Computed values

At the GLLB-SC level, RbIBr2 (rubidium dibromoiodide) [R-3m, rhombohedral] (under uniaxial strain of -1.2% in the [0001] direction) (remark: doubtful) shows a harmonic average of the effective mass of holes over crystal directions of 2.404 m₀.
According to DFT (LDA), CuAu-ordered In0.5Ga0.5P [P-4m2, tetragonal] (+2.4% biaxial (001) strain at constant perpendicular cell length) has a harmonic average of the effective mass of holes over crystal directions of 0.111 m₀.
At the DFT (r2SCAN) level, CsHgSe3Y [Cmcm, orthorhombic] (under uniaxial strain of -0.75% in the [010] direction) shows a harmonic average of the effective mass of holes over crystal directions of 0.493 m₀, a strain energy of 0.200 meV per atom and a uniaxial stress (tension positive) of -0.221 GPa.
At the r²SCAN+D3(BJ)-ATM level, C5H8Cl8Ta2O5 [P21/c, monoclinic] (remark: doubtful) shows a harmonic average of the effective mass of holes over crystal directions of 8.738 m₀.
At the DFT (LDA) level, HgHfN2 [P3m1] shows a harmonic average of the effective mass of holes over crystal directions of 0.250 m₀.
At the DFT (r2SCAN) level, Rb2MgBr2Cl2 [I4/mmm] shows a harmonic average of the effective mass of holes over crystal directions of 1.962 m₀.
According to hybrid DFT (HSE06), BCuS2 [P21, monoclinic] (under uniaxial strain of +0.75% in the [001] direction) (remark: doubtful: two programs disagree under PBEsol) has a harmonic average of the effective mass of holes over crystal directions of 1.394 m₀.
According to r²SCAN+D3(BJ), C10H8N2 [P21/c] (at 4.5 GPa) has a harmonic average of the effective mass of holes over crystal directions of 2.150 m₀.